Simulation summary

InAlBP3 in Cm, monoclinic by AM05 => hole effective mass (harmonic mean over directions) 0.274 m₀
Cd4AsPAt2 in I-4, tetragonal by DFT-LDA => hole effective mass (harmonic mean over directions) 0.086 m₀
GeSi4C4Sn in I-4 by r2SCAN meta-GGA (remark: doubtful) => hole effective mass (harmonic mean over directions) 0.685 m₀
Cs3H2F in P-3m1, trigonal by DFT (PBEsol) => hole effective mass (harmonic mean over directions) 1.413 m₀, Hill-averaged shear modulus GH 8.45 GPa, Hill-averaged Young's modulus 21.08 GPa, elastic constant C11 24.35 GPa, elastic constant C12 7.54 GPa
LiNaAg2Se2 in P-3m1 by r2SCAN meta-GGA => hole effective mass (harmonic mean over directions) 0.202 m₀
AuSiAs in R3m by OFR2 => hole effective mass (harmonic mean over directions) 0.265 m₀
SnTi2S6 in C2/m by r2SCAN+rVV10 (remark: doubtful) => hole effective mass (harmonic mean over directions) 0.558 m₀
Sr4Zn3HgAs4 in P1, triclinic by DFT (PBEsol) (remark: doubtful: the gap is so narrow that the bands may be inverted) => hole effective mass (harmonic mean over directions) 0.542 m₀
SrAl2C2 in P-3m1 by DFT (PBEsol) => hole effective mass (harmonic mean over directions) 0.446 m₀, Hill-averaged shear modulus GH 105.3 GPa, Hill-averaged Young's modulus 245.1 GPa, elastic constant C11 270.1 GPa, elastic constant C12 51.41 GPa
BaSr3Mg2Sb2As2 in Cm, monoclinic by r2SCAN+SOC => hole effective mass (harmonic mean over directions) 0.401 m₀, mixing energy relative to BaSr3Mg2Sb4 and BaSr3Mg2As4 in the Cm structure -2.393 meV atom⁻¹
Sr3Al2S6 in I4/mmm, tetragonal by r2SCAN meta-GGA (remark: doubtful: the gap is so narrow that the bands may be inverted) => hole effective mass (harmonic mean over directions) 0.517 m₀
NaAgGe2H6 in Pm, monoclinic by DFT-LDA => hole effective mass (harmonic mean over directions) 0.594 m₀
AgAu3Br3I in Cm by r2SCAN+SOC (remark: doubtful) => hole effective mass (harmonic mean over directions) 1.946 m₀
BaOCl in C2/m, monoclinic by rVV10 (remark: doubtful) => hole effective mass (harmonic mean over directions) 5.285 m₀
Li2CaBr4 in C2/m by rev-vdW-DF2 => hole effective mass (harmonic mean over directions) 1.006 m₀
K2HfCl4Br2 in I4/m, tetragonal by r2SCAN meta-GGA (remark: doubtful) => hole effective mass (harmonic mean over directions) 2.175 m₀
KGaPH in P3m1, trigonal by DFT (PBEsol) (remark: doubtful: two programs disagree under PBEsol) => hole effective mass (harmonic mean over directions) 0.893 m₀
Sr4OSe3 in R-3m, rhombohedral by r2SCAN meta-GGA => hole effective mass (harmonic mean over directions) 0.526 m₀
Ti2N2O in I4/mmm by OFR2 (remark: doubtful) => hole effective mass (harmonic mean over directions) 0.528 m₀
Ag2PbSnCl6 in R3 by r2SCAN+SOC (remark: doubtful) => hole effective mass (harmonic mean over directions) 1.736 m₀
Sr2CN2F2 in P-3m1 by r2SCAN meta-GGA (remark: doubtful) => hole effective mass (harmonic mean over directions) 6.372 m₀
Cd3Mg3S2Se4 in P-3m1 by DFT-LDA (remark: doubtful: the gap is so narrow that the bands may be inverted) => hole effective mass (harmonic mean over directions) 0.536 m₀
Sr4PBiO in I4mm by DFT-LDA (remark: doubtful) => hole effective mass (harmonic mean over directions) 0.270 m₀
PbZnHg2S4 in I-42m, tetragonal by GLLB-SC => hole effective mass (harmonic mean over directions) 0.778 m₀